Calculated properties

At the r²SCAN + spin-orbit coupling level, BaTeSe [C2] shows a VB spin splitting of 20 meV, a spin splitting ΔCB of 11 meV and a spin-splitting parameter α of the conduction band of 0.44 eV Å.

At the r2SCAN level, Sr2PdCmO6 [P21/c] shows a mean Bader effective charge QB of Sr of 1.63 e, a mean Bader effective charge QB of Pd of 1.49 e, an average QTAIM charge on Cm of 2.22 e and a mean Bader effective charge QB of O of -1.16 e.

According to r2SCAN, HfZr2Ni2Pd2As4 [Pm] has a mean Bader atomic volume of hafnium of 14.0 Å3, a mean Bader atomic volume of zirconium of 13.7 Å3, a mean Bader atomic volume of nickel of 12.7 Å3, a mean Bader atomic volume of palladium of 18.5 Å3 and a mean Bader atomic volume of arsenic of 21.0 Å3.

According to r²SCAN+rVV10, VSb [Pmma] has a plasma frequency of 3.08 eV, an RMS Fermi velocity of 3.35 ×10⁵ m/s, a product of resistivity and mean free path of 19.0 ×10⁻¹⁶ Ω m², an ωp,min of 2.33 eV, a largest principal plasma frequency of 3.59 eV and a resistivity × MFP along the best axis of 15.6 ×10⁻¹⁶ Ω m².